First-principles data

r2SCAN+rVV10 run on C7H6ClN5Zn in Cc finished: bulk modulus B = 18 GPa
r²SCAN run on Ca2MgPt2Sn3 in Cm finished: bulk modulus B = 74 GPa
r²SCAN run on HfFeC in P-62m, #189 finished: bulk modulus B = 226 GPa
r²SCAN run on LaYFe2Si4 in Pm, #6 finished: bulk modulus B = 97 GPa
r²SCAN run on ThCr2Si2-type BaCu2S2 finished: bulk modulus B = 73 GPa
r²SCAN run on RbEuO2 in R-3m, #166 finished: bulk modulus B = 78 GPa
r2SCAN+rVV10 run on FeVSe4 in Cm, #8 finished: bulk modulus B = 37 GPa
r2SCAN+rVV10 run on YPTeS3 in P-1, #2 finished: bulk modulus B = 17 GPa
r2SCAN+rVV10 run on MoO2(TeO3) in P21/c, #14 finished: bulk modulus B = 39 GPa
r²SCAN run on Sr4PtZr3O12 in P-1, #2 finished: bulk modulus B = 167 GPa
r²SCAN run on Hf4CP2N in P-3m1, #164 finished: bulk modulus B = 196 GPa
r²SCAN run on LuOs3B2 in P6/mmm, #191 finished: bulk modulus B = 280 GPa
r2SCAN+rVV10 run on Rb2TeI6 in Fm-3m, #225 finished: bulk modulus B = 15 GPa
r²SCAN run on NbNiSi in Pnma, #62 finished: bulk modulus B = 222 GPa
r²SCAN run on Ga2SiF6 in Pnnm, #58 finished: bulk modulus B = 14 GPa
r²SCAN run on TaNb6Au in Amm2, #38 finished: bulk modulus B = 186 GPa
r²SCAN run on La6Ge2RuS14 in P3 finished: bulk modulus B = 62 GPa
r²SCAN run on Cu2GeO3 in Cc, #9 finished: bulk modulus B = 81 GPa
r²SCAN run on NbWRhIr in I-4m2, #119 finished: bulk modulus B = 295 GPa
r2SCAN+rVV10 run on Sr2Ca3As4 in P21/c, #14 finished: bulk modulus B = 49 GPa
r²SCAN run on Ni5Zn2Ga in I4/mmm, #139 finished: bulk modulus B = 186 GPa
r2SCAN+rVV10 run on Sr3As4 in Fdd2, #43 finished: bulk modulus B = 43 GPa
r2SCAN+rVV10 run on BaAsS2 in P21/c, #14 finished: bulk modulus B = 34 GPa
r²SCAN run on Ca2NiCu2 in Immm, #71 finished: bulk modulus B = 61 GPa
r²SCAN run on Y3PtAu2 in P4/mmm finished: bulk modulus B = 102 GPa
r²SCAN run on YNi3Si3 in I4/mmm finished: bulk modulus B = 163 GPa
r2SCAN+rVV10 run on Ba2Sr3CaTe6 in C2/m, #12 finished: bulk modulus B = 36 GPa
r²SCAN run on LaAgAl3 in I4mm, #107 finished: bulk modulus B = 82 GPa
r²SCAN run on Nb3V2B6 in Cmmm, #65 finished: bulk modulus B = 281 GPa
r²SCAN run on Y3RhIr2Ga2Sn in Amm2, #38 finished: bulk modulus B = 124 GPa
r2SCAN+rVV10 run on TaNi2TeSe2 in P21/m finished: bulk modulus B = 36 GPa
r²SCAN run on TiNb3In2C2 in P3m1, #156 finished: bulk modulus B = 163 GPa